First-principles data

- Ni (Fm-3m), free-standing 0.59 nm diameter [100] nanowire, 9 atoms per repeat: PBEsol largest atomic magnetic moment 0.81 μB, lowest atomic magnetic moment (negative if opposed to the largest) 0.70 μB, net sum of the atomic magnetic moments (per 9-atom cell) 6.82 μB
- Nb (Im-3m, #229), free-standing (110) slab, 1.17 nm thick,, thickness: 5 atomic layers, adsorbate: N (ordered, top side only), coverage: 6.4 atoms/nm²: r2SCAN (remark: magnetic here, unlike the bulk, perhaps spuriously; functionals differ widely on its moments) largest atomic magnetic moment 0.40 μB, lowest atomic magnetic moment (negative if opposed to the largest) 0.00 μB, net sum of the atomic magnetic moments (per 11-atom cell) 0.44 μB
- TaC (Fm-3m, #225), free-standing (110) slab, 0.47 nm thick,, number of atomic layers N = 3: PBEsol on rescaled r²SCAN geometries largest atomic magnetic moment 0.14 μB, lowest atomic magnetic moment (negative if opposed to the largest) -0.01 μB, net sum of the atomic magnetic moments (per 6-atom cell) 0.27 μB
- TiSi2 (Cmcm, #63), freestanding [100]-oriented nanowire, 0.45 nm in diameter,, modeled as a periodic TiSi3 cell of 4 atoms: PBEsol on rescaled r²SCAN geometries (remark: partly reconstructed from the ideal cut) largest atomic magnetic moment 1.16 μB, lowest atomic magnetic moment (negative if opposed to the largest) -0.02 μB, net sum of the atomic magnetic moments (per 4-atom cell) 1.11 μB
- Mo (Im-3m), cleavage through a sheet of Pd on Mo sites in the (100) plane, 2.52 Pd per nm² or 1 per 4 primitive cells of the plane, neutral cell, cut between atomic planes 1.58 Å apart: r2SCAN (remark: r2SCAN probably overstates the clean faces' magnetism) largest atomic magnetic moment (at a rigid opening of 2.2 Å) 0.78 μB, largest atomic magnetic moment (rigidly separated, far apart) 0.86 μB
- Al3Hf (I4/mmm, #139), freestanding [100]-oriented nanowire, 0.47 nm in diameter,, D022, Al3Hf per repeat unit, i.e. 4 atoms: r2SCAN (remark: magnetic here, unlike the bulk, perhaps spuriously; functionals differ widely on its moments; another spin state competes) largest atomic magnetic moment 0.15 μB, lowest atomic magnetic moment (negative if opposed to the largest) 0.01 μB, net sum of the atomic magnetic moments (per 4-atom cell) 0.31 μB
- HfN (Fm-3m), free-standing 0.43 nm diameter [111] nanowire, 10 atoms per repeat, as Hf5N5: r2SCAN (remark: magnetic here, unlike the bulk, perhaps spuriously; not relaxed again in its lowest spin state; another spin state competes; a lower magnetic state may have been missed) largest atomic magnetic moment 0.24 μB, lowest atomic magnetic moment (negative if opposed to the largest) -0.03 μB, net sum of the atomic magnetic moments (per 10-atom cell) 0.63 μB
- VSi2 (P6222, #180), free-standing (10-11) slab, 0.41 nm thick,, 9 atomic planes thick, silicon outermost on each side, initially 0.60 Å from the silicon plane beneath: PBEsol on rescaled r²SCAN geometries largest atomic magnetic moment 0.82 μB, lowest atomic magnetic moment (negative if opposed to the largest) -0.01 μB, net sum of the atomic magnetic moments (per 11-atom cell) 1.08 μB
- TaN (P-6m2, #187), freestanding [0001]-oriented nanowire, 1.34 nm in diameter,, modeled as a periodic Ta19N19 cell of 38 atoms: PBEsol on rescaled r²SCAN geometries (remark: a lower magnetic state may have been missed) largest atomic magnetic moment 0.32 μB, lowest atomic magnetic moment (negative if opposed to the largest) -0.23 μB, net sum of the atomic magnetic moments (per 38-atom cell) 0.16 μB
- Ir (Fm-3m, #225), (111) cleavage through a layer of substitutional V on Ir sites, vanadium sheet concentration 3.91/nm², equivalent to 1 in every 4 primitive planar cells, neutral supercell, split at an interlayer distance of 2.22 Å: r2SCAN largest atomic magnetic moment (at a rigid opening of 0.45 Å) 0.96 μB, largest atomic magnetic moment (at a rigid opening of 0.65 Å) 1.07 μB, largest atomic magnetic moment (at a rigid opening of 0.9 Å) 1.14 μB, largest atomic magnetic moment (at a rigid opening of 1.4 Å) 1.18 μB, largest atomic magnetic moment (at a rigid opening of 2.2 Å) 1.17 μB, largest atomic magnetic moment (rigidly separated, far apart) 1.13 μB
- MoSi2 (I4/mmm), cleavage through a sheet of Mn on Mo sites in the (001) plane, C11b structure, 2.44 Mn per nm² or 1 per 4 primitive cells of the plane, neutral cell, cut between atomic planes 1.33 Å apart, with Si outermost on both sides: r2SCAN largest atomic magnetic moment (at a rigid opening of 2.2 Å) 2.75 μB, largest atomic magnetic moment (rigidly separated, far apart) 2.82 μB